{"formula": "Cu2CdSnSTe3", "sg": "Cm", "case": "Bi substituting for Te (site 2 of 2), 1 in 12", "xc": "r2SCAN+rVV10", "remark": "doubtful: a missing or small moment may come from starting with too little spin, or none", "calculated highest occupied to lowest unoccupied eigenvalue gap [eV]": 0.000}
{"formula": "Ga₄GeSb₂Te", "sg": "I4̄2m", "case": "substitutional phosphorus impurity at the antimony site, substitution level 1/10", "xc": "r2SCANh", "calculated widest band gap in the vicinity of the Fermi level [eV]": 1.113, "calculated highest occupied to lowest unoccupied eigenvalue gap [eV]": 1.113}
{"formula": "RbK₂LaI₆", "sg": "R3", "case": "neutral lanthanum-on-potassium antisite defect (site 1 of 2), 30-atom simulation cell, with respect to the elemental phases", "xc": "DFT (PBEsol)", "defect formation energy [eV]": 1.9}
{"formula": "Al₂SnTe", "sg": "I4̄2d", "xc": "BEEF-vdW", "elastic stiffness constant C33 [GPa]": 61.58, "elastic stiffness constant C44 [GPa]": 28.17, "highest zone-center phonon frequency of the computed cell [cm⁻¹]": 326.3, "ν_VRH": 0.259, "isotropic aggregate V_P [km/s]": 4.197, "isotropic aggregate V_S [km/s]": 2.395}
{"formula": "InAsS", "sg": "P21/m", "case": "Cd substituting for In, 1 in 8", "xc": "HSE06 hybrid DFT", "calculated highest occupied to lowest unoccupied eigenvalue gap [eV]": 0.000}
{"formula": "Pt₂In₃(0001) slab", "sg": "P3̄m1", "case": "film 11.1 angstroms in thickness", "xc": "DFT-LDA", "remark": "doubtful", "work function Φ [eV]": 4.3}
{"formula": "W2NbGe2Si4", "sg": "Fmm2", "xc": "DFT (PBEsol)", "DOS within ~0.4 eV of E_F [states/eV per atom]": 0.264}
{"formula": "Bi3Se4", "sg": "R-3m", "case": "Zr substituting for Bi (site 2 of 2), 1 in 12", "xc": "r2SCAN+D3(BJ)-ATM", "DOS within ~0.4 eV of E_F [states/eV per atom]": 0.505}